First-principles data

Task: estimate the r2SCAN on HSE06 geometries result for Sb on Al's site in α-Al2O3 (R-3c) (charge -1, spin 1/2, about C3 symmetry, nucleus: Al with 6 O at 1.80 to 1.99 Å, 3.94 Å from the atom with the most spin, mean of 3 alike).
Answer: quadrupole coupling constant C_Q(²⁷Al) -5.09 MHz and N↑ − N↓ in the atom's Voronoi cell 0.002 electrons

Q: What does r2SCAN on HSE06 geometries give for a vacancy of Al next to a vacancy of N in wurtzite AlN (P63mc) (charge +3, spin 3/2, about Cs symmetry, nucleus: Al with 4 N at 1.87 to 1.88 Å, 1.88 Å from the atom with the most spin, mean of 2 alike) (remark: a state with opposed spins is lower; the ground state is unsure)?
A: The quadrupole coupling constant C_Q(²⁷Al) is -2.25 MHz and the N↑ − N↓ in the atom's Voronoi cell is -0.001 electrons.